Crystal	Space group	Case	Theory	Result
IrAs	Pnma	-	r²SCAN	mean atomic volume 16 Å3/atom
Zr6OsBi2	P-62m	at: A	r2SCAN, harmonic	r2SCAN-calculated lowest optical vibrational frequency at Γ (minus sign for imaginary modes) 69 cm^-1; highest q = 0 phonon frequency from the analytic part of the r2SCAN dynamical matrix 221 cm^-1; r2SCAN minimum phonon frequency ω_min over cell-doubling modes (< 0 if imaginary) -30 cm^-1; r2SCAN most negative phonon frequency (0 if no imaginary modes) -30 cm^-1; r²SCAN maximum phonon frequency ω_max 221 cm^-1; lowest phonon at A (negative if imaginary) by r2SCAN -30 cm⁻¹
RbFeSe2	C2/c	-	r2SCAN+rVV10	electron DOS mass 4.58 m_e; smallest principal value of the conduction-band effective mass tensor 2.16 m_e; heaviest principal electron mass 11.5 m_e; vertical energy gap from the conduction band edge to the next band up 0.13 eV; hole density-of-states effective mass 1.75 m_e; hole effective mass in the lightest direction 0.63 m_e
Be2VO3F3	P21	-	r²SCAN	total (electronic + ionic) dielectric constant 5
NaPtH	P4/mmm	-	r²SCAN	calculated density 9.51 g/cm³; signed distance to the hull of all other phases (positive above) 233 meV per atom; atomisation energy per atom 3.22 eV atom⁻¹; Fermi-level density of states 0.21 per eV per atom
NaSrNi2N2	Pmmm	-	r2SCAN+rVV10	mean atomic volume 16 Å3/atom
Lu2In4O9	P-3c1	-	r²SCAN	calculated density 8.09 g/cm³; signed distance to the hull of all other phases (positive above) 38 meV per atom; atomisation energy per atom 5.40 eV atom⁻¹
BiGaS2	Fd-3m	-	r2SCAN+D4	calculated density 6.09 g/cm³; signed distance to the hull of all other phases (positive above) 300 meV per atom; Fermi-level density of states 0.01 per eV per atom
Li5Al3Si2P2	P-4m2	-	HSE	magnetization M 0.0 μB/atom
Mn5Si3-type Y5Si3	-	-	PBE, from the Fermi surface	⟨ωp⟩ 1.69 eV
Ca4IrN3	P2_1/m	-	GGA-PBEsol	calculated density 4.64 g/cm³; Fermi-level density of states 0.10 per eV per atom
Th2TcAl3	R-3m	-	GGA-PBEsol	room-temperature resistivity 50 μΩ·cm
YIr3BeGe	P-6m2	-	a learned potential, which relaxed it where DFT didn't	volume of the structure optimised with an ML potential alone 15.65 Å3/atom; MLFF formation energy at the MLFF-optimized geometry -0.673 eV atom⁻¹; energy above the hull after geometry optimization with a machine-learning force field alone 92 meV per atom
LiOs2Be7Si2	P3m1	-	r²SCAN	magnetization M 0.0 μB/atom
CsHfIO6	Imma	-	r²SCAN	mean atomic volume 16 Å3/atom
RhAsO	Pmn2_1	-	GGA-PBE	calculated density 7.64 g/cm³; signed distance to the hull of all other phases (positive above) 57 meV per atom; atomisation energy per atom 4.71 eV atom⁻¹